Simulation summary

We ran DFT-r2SCAN on ClGdO₃Ti (#12) and found that its hole effective mass mh* at 15° to the [101̄] axis is 3.6 m₀, its mh* (∥ b) is 5.7 m₀ and its hole effective mass mh* at 13° to the [101] axis is 5.7 m₀.

We ran r2SCAN+rVV10 on BiSe₆Sm₂Tl₃ (#12) and found that its hole effective mass at 9° from the normal to the ab plane is 0.26 m₀, its effective hole mass along a direction 9° from the a axis is 0.46 m₀ and its mh* (∥ b) is 0.51 m₀.

We ran r2SCAN+rVV10 on Br₂I₃Tl₅ (#12) and found that its mh* (∥ b) is 0.40 m₀, its hole eff. mass (6° from c) is 0.44 m₀ and its hole effective mass mh* at 6° from the (100) normal is 0.45 m₀.

When Al₂BrISe₂ (#8) is calculated with r2SCAN+rVV10, the mh* (∥ b) is 0.30 m₀ and the effective hole mass along the crystallographic c axis is 4.9 m₀.

We ran r2SCAN+rVV10 on FeFrSe₂ (#15) and found that its hole eff. mass (11° from c) is 0.67 m₀, its mh* (∥ b) is 1.2 m₀ and its hole effective mass mh* at 11° from the (100) normal is 4.0 m₀.

We ran DFT-r2SCAN on AgAlSSe (#9) and found that its hole effective mass mh* at 13° from the (100) normal is 0.89 m₀, its mh* (∥ b) is 1.9 m₀ and its hole eff. mass (13° from c) is 2.5 m₀.

We ran r2SCAN+rVV10 on KZnInCl4 (P21/m) and found that its mh* (∥ b) is 1.0 m₀, its hole effective mass at 3° from the normal to the ab plane is 1.3 m₀ and its effective hole mass along a direction 3° from the a axis is 5.0 m₀.

We ran r2SCAN+rVV10 on AuCl₆Np (#2) and found that its hole effective mass mh* at 19° to the [110] axis is 2.7 m₀, its hole effective mass at 16° from the b axis is 11 m₀ and its hole effective mass perpendicular to the ab plane is 49 m₀.